interstitial O2 molecule in a-InGaZnO of composition In:Ga:Zn = 1:3:6, at a site beside a void where it rests at charge 0 as a triplet O2 molecule, with O bonded to no metal, and O bonded to no metal
functional: HSE06 (relaxed in HSE06)
remark: a learned potential made the glass; not checked against measurements, and a related check on crystals missed; one site in one model; includes a lasting rearrangement of the glass
effective electron–electron correlation energy U: -0.49 eV

O interstitial in amorphous In-Ga-Zn-O (In:Ga:Zn = 3:1:2), at a site where it rests at charge 0 as a peroxide ion, with O bonded to Ga at 1.89 Å, In at 2.25 Å, and O bonded to In at 2.29 Å, In at 2.31 Å
functional: DD-PBE0
remark: a learned potential made the glass; not checked against measurements, and a related check on crystals missed; a single hole may be bound too weakly; one site in one model; a lower form of another sort isn't counted
effective electron–electron correlation energy U: -1.89 eV

near-interface H interstitial at Al2O3 on GaN(0001), 2.5 Å into the GaN from interface 1, the Ga face, (0001), of GaN against Al2O3, bonded to 1 N at charge +1, bonded to 2 Ga at charge -1
functional: HISS
remark: one site in one model; its depth differs with its charge; the same calculation in HSE06 missed its lab check
effective U for charge state 0: -2.74 eV

self-trapped holes (a peroxide at charge +2) in amorphous In-Ga oxide (In:Ga = 1:1), on atoms within a few Å of an O site at the top of the valence band, originally bonded to In at 2.00 Å, In at 2.04 Å
functional: HSE06 (relaxed in HSE06)
remark: a learned potential made the glass; not checked against measurements, and a related check on crystals missed; one site in one model; includes a lasting rearrangement of the glass
effective electron–electron correlation energy U: -0.52 eV

a Si vacancy near the interface of SiO2 on Si(001) (model 3), 4.8 Å into the Si from interface 2, at a site bonded to 4 Si
functional: HISS
remark: one site in one model; a nearby site is lower; a lower state of another sort isn't counted; the defect moves or rebonds away from this site; the carrier is trapped on other atoms nearby; not converged with the cell's size; the same calculation in HSE06 missed its lab check
effective U for charge state -1: 0.92 eV

vacant N site near the boundary between Al2O3 and Al0.25Ga0.75N(0001), 6.1 Å into the Al0.25Ga0.75N from interface 2, the N face, (000-1), of Al0.25Ga0.75N against Al2O3, at a site bonded to 1 Al + 3 Ga
functional: DFT (r2SCAN)
remark: one site in one model; the same calculation in HSE06 missed its lab check
effective U for charge state +2: 0.01 eV
effective U for charge state +1: 2.64 eV
effective U for charge state 0: 0.30 eV

N occupying the oxygen site in amorphous 4:1:1 In-Ga-Zn oxide, at an O site originally bonded to Ga at 1.98 Å, Zn at 2.05 Å, In at 2.11 Å, In at 2.21 Å
functional: HISS
remark: a learned potential made the glass; not checked against measurements, and a related check on crystals missed; a single hole may be bound too weakly; one site in one model; may include the glass's own relaxation; includes a lasting rearrangement of the glass
effective electron–electron correlation energy U: -0.95 eV

N occupying the oxygen site in amorphous 2:1:2 In-Ga-Zn oxide, at an O site originally bonded to Zn at 1.93 Å, Zn at 1.93 Å, In at 2.16 Å, In at 2.22 Å
functional: HSE06 (relaxed in HSE06)
remark: a learned potential made the glass; not checked against measurements, and a related check on crystals missed; one site in one model
effective electron–electron correlation energy U: -0.14 eV